Calculated properties

* CH₃CH(CH₃)CH₃ on Si-terminated tetragonal WSi₂(112): RPBE//rev-vdW-DF2 (remark: the same calculation in rev-vdW-DF2 missed its lab check) binding energy to the surface (negative if bound) 0.20 eV, formation energy relative to CH₄(g) and H₂(g) 2.57 eV
* Cu3Au-type Pt₃Zn, r²SCAN geometry: r2SCAN+SOC + Boltzmann transport with a constant relaxation time (remark: the same calculation in r2SCAN missed its lab check on Hall coefficients for a constant mean free path) ordinary R_H at 295 K (low-field limit, negative if electron-like) 0.601 ×10⁻¹⁰ m³/C
* (001)-oriented polar orthorhombic Hf₀.₅Zr₀.₅O₂ (space group Pca2_1) between short-circuited (111)-oriented platinum electrodes, 8 cation planes in the ordered alloy film, lattice mismatch taken up by straining the fcc platinum, sharp-interface monodomain model, polarization relative to the cubic fluorite parent: RPBE on r2SCAN+rVV10 geometries (remark: not checked against measurements; the electrode is strained by up to 5.7%; an electrode reconstructed) out-of-plane E-field in the film (negative if depolarizing) 0.7 MV/cm
* fluorinated rutile GeO2(110), with 5.6 terminal F and 5.6 bridging F per nm², band of the skeletal bend at Ge bonded to two F and four O (mixed with the symmetric Ge-F stretch of F bonded to two Ge; 3 modes per cell), simulation cell of 1.1 nm²: r2SCAN+rVV10 proportion of the band due to the named motion 58 %
* ZnO (wurtzite), Mg content 25% of cation sites, zero stress, single Zn₃₆Mg₁₂O₄₈ SQS, lowest-energy unconstrained switching path found, 48 f.u. reversed: r2SCAN+rVV10 (remark: not checked against measurements) polarization switching barrier 61.8 meV per formula unit
* benzotriazole adsorbed on amorphous SiO2 with 4.1 Si-CH3 per nm², coverage 0.69 per nm², intact: ωB97M-V//r2SCAN+rVV10 (remark: not checked against measurements; one small patch, and a learned potential made the glass) ΔE_ads (negative means binding) -0.99 eV
* clean (010) surface of orthorhombic NiSi (Pnma setting with b < a and b < c), etch step NF3(g) → F (on 1 Si) + NF2 (on 1 Si) (NF3 breaking its N-F bond), cell area 1.13 nm²: r2SCAN+rVV10 (remark: the surface is metastable, as it has a lower form) ZPE correction to the activation energy from the adsorbed state -0.04 eV, ZPE correction to E_TS (referenced to separated reactants) -0.03 eV, ZPE contribution to the adsorption energy of the unreacted adsorbed state 0.01 eV, ΔE_ZPE for the reaction, from isolated reactants to product -0.01 eV
* second transition state in the aqueous cleavage of the Si-Si bond of Si(OH)3-SiH3 (a cluster model of silicon) by HF, 3 further explicit waters, etchant at 1 mol/L, associative path; at this point: Si-Si breaks and 3 H transfers: B3LYP-D4/C-PCM length of the Si–Si bond to the leaving group 3.446 Å, magnitude of the unstable-mode frequency 82 cm⁻¹
* NiAl(110) with 1.1 F per nm² on its terrace, etch step *NiF + *F → NiF2(g) (the Ni is an adatom, and takes F from the terrace), cell area 0.92 nm²: r2SCAN+rVV10 (remark: the saddle may be that of another motion) Bader atomic charge of the reacting aluminum atom in the transition-state structure 1.99 e, Bader atomic charge of the reacting nickel atom in the transition-state structure 0.11 e, Bader atomic charge of the reacting fluorine atom in the transition-state structure -0.90 e
* tetragonal LaPt₂B₂C (space group I4/mmm, No. 139), r²SCAN geometry: r2SCAN+SOC + Boltzmann transport with a constant mean free path (remark: the same calculation in r2SCAN missed its lab check) 295 K ordinary Hall coeff. (low field, B along a, − for electrons, + for holes) -0.348 ×10⁻¹⁰ m³/C, low-field ordinary Hall coeff. (295 K, B ∥ c, n-type negative) -2.31 ×10⁻¹⁰ m³/C, orientationally averaged weak-field ordinary Hall coefficient at 295 K -1.00 ×10⁻¹⁰ m³/C
* RuAl(110) slab, initially bare, with Br surface coverage of 12.0 atoms per square nanometre, reaction HBr(g) → Br(surface) + 1/2 H2(g), cell area 1.00 nm²: r2SCAN+rVV10 (remark: this method missed its lab check; a rebuilt layer, which a real surface needn't reach; r2SCAN+rVV10's magnetism here may be an artefact) integral reaction energy at this coverage, averaged from zero coverage -1.29 eV
* aqueous cleavage of the Hf-O bond of Hf(OH)3-OAl(OH)2(H2O) (a cluster model of doped or mixed HfO2) by HF2⁻, pathway with the entering group first bound to the metal, at 1 M etchant with 3 more explicit waters: LC-ωPBE-D3(BJ)/SMD//B3LYP-D4 (remark: this method missed its lab check; includes the metal's uptake of water; the metal may hold too few waters; forms with a further bridge, which can be much lower, were left out) relative Gibbs energy of the post-reaction complex (25 °C, separated reactants as zero) -122.9 kJ/mol
* polar orthorhombic (Pca21) HfO₂ with 12.5% Si on the cation sites, the dopants filling adjacent cation planes in turn, normal to the a axis, zero external stress, Hf₂₈Si₄O₆₄ periodic cell, one domain, index 1 for the long axis and 3 for the polar axis, pointing along P relative to fluorite: r²SCAN (remark: not checked against measurements) elastic stiffness coefficient c44 (Voigt notation) 93 GPa, elastic stiffness coefficient c55 (Voigt notation) 70 GPa, elastic stiffness coefficient c66 (Voigt notation) 116 GPa
* 4H-SiC, O-O pair (O_C–O_C), 4H polytype, charge 0, C1 symmetry, local vibrational mode: the 2nd highest of 2, in a phonon gap: r²SCAN (remark: its lab check passed, but had no case like this) harmonic frequency ω 665 cm⁻¹, harmonic wavenumber ν̃ of the doubly ¹⁸O-labelled defect (both ¹⁶O replaced) 654 cm⁻¹
* gas-phase dissociative ionization e⁻ + B(OEt) → B⁺ + OEt + 2 e⁻: r2SCAN-D4//ωB97X-D3(BJ) (remark: not checked against measurements; a structure keeps a stray imaginary mode) E_th (thermochemical, 0 K) 14.79 eV
* amorphous HfO2 with 6.7 OH per nm², reaction C2F3O2* + H* → CF3COOH at a full inhibitor layer of CF3COOH (bound by CF3COOH + OH* → C2O2F3* + H2O; 4.2 per nm²), 1.19 nm² cell: transition-state theory on rev-vdW-DF2//r2SCAN+rVV10 (remark: r2SCAN+rVV10 missed its lab check on layers' densities and losses; an upper limit; one patch of a glass that a learned potential made) Arrhenius activation energy E_a,f of the forward step, T = 250 °C 1.48 eV, log10 k_fwd (k_fwd in s⁻¹) at 250 °C -1.5
* the gas-phase reaction AsCl2(OiPr) → AsCl2 + OiPr: ωB97M(2)//PBE0-D3(BJ) (remark: not checked against measurements) bond dissociation energy at 298 K (as an enthalpy) 327.9 kJ/mol
* a shorted capacitor of tetragonal (P4mm) PbTiO3 (001) between Ni-ended NiAl(001) electrodes, 17 cation planes thick, ending in TiO2, CsCl-type NiAl strained to fit the film, abrupt single-domain model, planes counted from the interface that the polarization points away from: r2SCAN+rVV10 (remark: not checked against measurements) layer-resolved out-of-plane cation–anion polar shift (cation layer 1) 0.28 Å, layer-resolved out-of-plane cation–anion polar shift (cation layer 2) 0.31 Å, layer-resolved out-of-plane cation–anion polar shift (cation layer 3) 0.27 Å, layer-resolved out-of-plane cation–anion polar shift (cation layer 4) 0.34 Å, layer-resolved out-of-plane cation–anion polar shift (cation layer 5) 0.27 Å, layer-resolved out-of-plane cation–anion polar shift (cation layer 6) 0.34 Å
* the gas-phase reaction AsEt3 → AsEt2 + Et: ωB97M-V//PBE0-D3(BJ) bond dissociation energy at 298 K (as an enthalpy) 258.6 kJ/mol, Gibbs free energy of reaction at 298 K and 1 bar 200 kJ/mol, Gibbs free energy of reaction at 500 K and 1 bar 160 kJ/mol, Gibbs free energy of reaction at 700 K and 1 bar 120 kJ/mol
* Si-doped GaN (P63mc, 2.08% of Ga sites substituted, 9.2×10²⁰ cm⁻³), periodic charge-neutral doping, pristine r2SCAN lattice constants, SOC not included: r²SCAN (remark: the same calculation in HSE06 missed its lab check) m_opt,∥c (undoped host, RBA, matched electron concentration) 0.389 m_e, rigid-band optical mass m*_opt perpendicular to c of the undoped crystal at matched electron density 0.437 m_e
* gas-phase dissociative electron attachment e⁻ + Te(NMe2)2 → Te(NMe2) + NMe2⁻: r2SCAN-D4//ωB97X-D3(BJ) (remark: not checked against measurements) E_th (thermochemical, 0 K) 1.07 eV
* bcc Mo(110) / 7.1 O atoms per nm² / bcc W(110) junction, stacking listed from the bottom, up to 0.3% strain, close-packed rows aligned: GGA-PBEsol (remark: the same calculation in r2SCAN missed its lab check; an idealized interface; the parted faces rebuild) W_sep at the weakest cut 3.38 J/m²
* amorphous InGaZnO4 (cooled at 270 K/ps), Ga atom (bonded to 4 O; 3.85 Å from the defect) at interstitial H (charge +1; as a hydroxyl; nearest metals Zn at 2.3 Å, In at 2.5 Å, Zn at 2.8 Å, In at 2.9 Å and Zn at 3.1 Å): HSE06 on r2SCAN geometries (remark: such values missed their lab check; a learned potential made the glass) ⁷¹Ga QCC (C_Q) 13.2 MHz
* elementary step SiH₂CH₃* → SiHCH₃* + H* on the Si-terminated (011) surface of IrSi (axes b < a < c): RPBE//rev-vdW-DF2 (remark: not checked against measurements) reaction energy with each species adsorbed separately -0.21 eV